Calculated properties

Ca3DyBi3 [Cc] by r2SCAN+rVV10 shifted to the HSE06 gap → principal index of refraction at λ = 589 nm with vibration direction 49° from c 4.00, b-axis refractive index at 589 nm 4.12, refractive index at 589 nm for light polarized at 14° to a 4.17
Ag3PtCl8 [C222] by r2SCAN+rVV10 → maximum ρλ over the transport axes 345 ×10⁻¹⁶ Ω m², spin polarization of the current 11 %